DFT results

scalar-relativistic MP2 run on free pair of neutral argon and palladium atoms, lowest state found, impact parameter b = 0, vs. Ecm (remark: not checked against measurements) finished: classical turning point at 1 eV = 1.946 Å, classical turning point at 3 eV = 1.773 Å, classical turning point at 10 eV = 1.543 Å, classical turning point at 30 eV = 1.301 Å, classical turning point at 100 eV = 1.027 Å, classical turning point at 300 eV = 0.804 Å
scalar-relativistic r²SCAN run on free pair of neutral strontium and molybdenum atoms, energetically most favorable electronic state identified finished: ΔE from the lowest to the next-lowest electronic configuration found at R = 2.6 Å = 0.19 eV, ΔE from the lowest to the next-lowest electronic configuration found at R = 2.8 Å = 0.23 eV, ΔE from the lowest to the next-lowest electronic configuration found at R = 3 Å = 0.57 eV
HSE06-D3(BJ)//r²SCAN+rVV10 run on clean Si(001)-2×1, reaction SiH2Cl2(g) → SiHCl2* + H* (dissociative adsorption) at the two atoms of one dimer (bare Si and bare Si), 2.36 nm² cell (remark: not checked against measurements) finished: adsorption energy before reaction (negative if bound) = -0.53 eV, E_rxn (product vs. separated reactants) = -2.50 eV
rev-vdW-DF2//r²SCAN+rVV10 run on atomic H adsorbed on aminated monoclinic HfO2(001), with 3.8 bridging NH2 and 3.8 bridging OH per nm², adsorbate surface density 0.95 × 10¹⁸ m⁻² (remark: not checked against measurements; a self-trapped state could be lower; the gap nearly closes, so it's sensitive to the cell and method; the surface is metastable, as it has a lower form; a bond of the surface opens) finished: adsorption energy, negative when adsorption is favourable = -0.85 eV, energy of adsorption from half an isolated H2 molecule = 1.58 eV
rev-vdW-DF2 run on gaseous Al(C11H22N3Si2)(Me)2 (C11H22N3Si2 has SMILES C[Si](C)(C)[N-]c1cccc(N[Si](C)(C)C)n1), from the crystal with space group P21/c, 4 formula units per primitive cell finished: magnitude of the molecular dipole = 3.57 D, Al-N bond length (avg.) = 1.957 Å, Al-C bond length (avg.) = 1.971 Å
r²SCAN+rVV10 run on single layer of MoS2 in which 1.4 S per nm² have been exchanged for Cl, surface area of 1.40 nm² per cell finished: vacuum level offset between the modified and unmodified surfaces (modified minus unmodified), referenced to the bulk-like region of the slab = -0.09 eV
ωB97M-V//ωB97X-D3(BJ) run on gaseous Cu(C2H4)⁻, in loosely held pieces, anion of: (ethylene)copper finished: spin multiplicity of the ground state = 1
DFT (r2SCAN) run on S substituting for Si at the coincidence interface of C54 TiSi2(001) with Si-terminated 3C-SiC(111), area per solute 0.59 nm², commensurate at 3:7 surface cells, twist angle of 10.7°, in-plane strains of 1.6% and 1% in SiC, lattice axes labelled a < b < c (remark: not checked against measurements; an idealized interface, with no sites tried inside the SiC) finished: ΔEFS of a substitutional solute, bulk TiSi2 site to TiSi2 fracture surface (negative if bound) = -1.70 eV
PBE0-D3(BJ)//ωB97X-D3(BJ) run on gas-phase dissociative ionization e⁻ + thd → (CH3)3CCCHC(O)C(CH3)3⁺ + O + 2 e⁻, parent molecule: the neutral radical of the 2,2,6,6-tetramethyl-3,5-heptanedionato ligand (remark: not checked against measurements) finished: thermodynamic threshold energy at 0 K = 12.22 eV
r²SCAN+rVV10 run on Pca2₁ Hf0.5Zr0.5O2:N (3.12% anion-site substitution, 1.56% of O sites vacant for charge compensation), (001) thin film under +2% biaxial strain, one quasirandom Hf16Zr16O61N2 supercell finished: volume/cation = 34.56 Å^3, d_polar, anion average, referenced to fluorite sites = 0.255 Å, mean in-plane stress (tensile positive) = 8.4 GPa
RPBE//rev-vdW-DF2 run on CN adsorbed on Mo(110) precovered with 10.7 O per nm², 1.12 nm² cell (remark: the same calculation in rev-vdW-DF2 missed its lab check on clean surfaces; the layer has a lower arrangement that the search missed) finished: formation energy relative to CH4(g), NH3(g) and H2(g) = 1.97 eV, weakening of adsorption relative to the clean surface (positive if weaker) = 0.85 eV
DFT (r2SCAN) run on 1.5×10²¹ cm⁻³ Te-doped Si3Ge (P-4m2 host, Ge-site dopant fraction 12.5%), non-SOC calculation, ordered alloy host at its undoped r2SCAN lattice constants, periodic neutral impurity array (remark: the same calculation in HSE06 missed its lab check; the sampled k-points may miss some valleys) finished: optical effective mass of the undoped host with the same number of electrons added in a jellium background = 0.449 m_0, unscreened free-carrier plasma energy of the undoped crystal with as many electrons and a uniform neutralising background = 3.04 eV
r²SCAN+rVV10 run on one In atom on free-standing monolayer 1H-WSe2 with one W vacancy (remark: this method missed its lab check) finished: binding energy at the most stable site, relative to the free atom (positive = bound) = 4.36 eV, saddle-point energy for permeation relative to the free atom = -2.51 eV, energy change on moving one In atom from the bulk to its most stable site = -1.71 eV, saddle-point energy for In permeation through the sheet, relative to bulk In = 0.13 eV, energy at the most stable site relative to an adatom on the pristine sheet = -3.53 eV, energy at the through-sheet saddle point with respect to an adatom on the defect-free sheet = -1.69 eV
transition-state theory on r²SCAN-D4//PBE0-D3(BJ) run on gas-phase reaction Hf(iPr)(NMe2)3 → HfH(NMe2)3 + propene (remark: not checked against measurements) finished: log10 of the high-pressure-limit unimolecular rate constant k∞ in s⁻¹ at 200 °C = -1.8, log10 of the high-pressure-limit unimolecular rate constant k∞ in s⁻¹ at 300 °C = 0.8, log10 of the high-pressure-limit unimolecular rate constant k∞ in s⁻¹ at 400 °C = 2.6
PBEsol on r²SCAN+rVV10 geometries run on a free-standing (001) film of 6 cation layers cut from polar orthorhombic (Pca21) Hf0.5Zr0.5O2, polar axis c, Hf and Zr in alternate planes, with 1 × (NH2⁻ added on the positive face and H⁺ added on the negative face) per 26 Å² cell (remark: not checked against measurements; sensitive to the arrangement of H) finished: vacuum level step across the film (positive-polarization side minus negative-polarization side) = -1.20 eV
r²SCAN+rVV10 run on AlMe3 adsorbed on α-cristobalite SiO2(101) with 4.9 Cl per nm², 0.61 intact molecules per nm² (remark: not checked against measurements; counts from the monomer, though the vapour can be largely dimers; at best metastable, as a reacted form is lower in r2SCAN+rVV10) finished: adsorption energy, negative when adsorption is favourable = -0.41 eV
rev-vdW-DF2 run on P2 Pt5 [No. 15] finished: maximum phonon frequency without non-analytical term correction (NAC) = 382 cm⁻¹, ZPE = 0.031 eV per atom, vibrational contribution to the molar entropy at 298 K, per mole of formula units = 251.4 J/(mol K)
r²SCAN+rVV10 run on atomic Cl adsorbed on fluorinated MgO(111), with 13.1 bridging F per nm², coverage 1.09 per nm² (remark: not checked against measurements) finished: adsorption energy, negative when adsorption is favourable = -0.16 eV, energy of adsorption from half an isolated Cl2 molecule = 1.15 eV
ωB97X-D3(BJ) run on gaseous TaEtCl3, name: trichloro(ethyl)tantalum finished: Ta Hirshfeld charge = 0.56 e, Hirshfeld fragment charge of C2H5 = -0.11 e, lowest Cl Hirshfeld atomic charge = -0.17 e, highest q_Hirshfeld among the Cl atoms = -0.14 e, integrated spin density on the Ta atom (Hirshfeld partitioning) = 0.80, net Hirshfeld spin population (α − β) on CH2CH3 = 0.04
RPBE run on rock-salt titanium carbide, Pd atom occupying a Ti lattice site (remark: not checked against measurements) finished: relaxation volume = 1.2 Å^3, dE_f/dε for biaxial strain in the (001) plane, tension positive = -27 meV/%, strain derivative of the defect formation energy under uniaxial tension along [100] = -11 meV/%
DFT (r2SCAN) run on Si substituting for Sc at the coincidence interface of Al3Sc(111) with Ru(0001), one solute atom per 0.87 nm², matched at 3:13 surface cells, rotated by 16.1°, Ru strained by 2.7% and 2.7% (remark: not checked against measurements; an idealized interface, with no sites tried inside the Ru; the conductor would break within itself first) finished: ΔEFS of a substitutional solute, bulk Al3Sc site to Al3Sc fracture surface (negative if bound) = -1.00 eV
DFT (PBEsol) run on amorphous Ru54Ta36N10, melt-quenched (remark: a learned potential made the glass) finished: mass density (ρm) = 13.9 g/cm3
r²SCAN with spin–orbit coupling + Boltzmann transport with a constant mean free path run on Pd1 Sn1 Y1 [No. 62], relaxed using the r2SCAN functional, b the shortest axis and c the longest (remark: not checked against measurements) finished: transverse orbital magnetoresistance ratio averaged over three axes for field times mean free path of 100 T nm = 3.1 %, transverse orbital magnetoresistance ratio averaged over three axes for field times mean free path of 1000 T nm = 59 %, longitudinal orbital magnetoresistance Δρ/ρ at Bℓ = 100 T nm, averaged over three axes = 1.3 %, longitudinal orbital magnetoresistance Δρ/ρ at Bℓ = 1000 T nm, averaged over three axes = 21 %
CCSD(T)//ωB97X-D3(BJ) run on gaseous TaO(NH2), name: amidooxotantalum (remark: not checked against measurements) finished: vertical IP = 7.33 eV, AIE = 7.28 eV, vertical electron affinity EA_v = 0.82 eV, adiabatic electron affinity Eea = 1.00 eV, E(neutral) − E(anion) at the anion's equilibrium geometry = 1.30 eV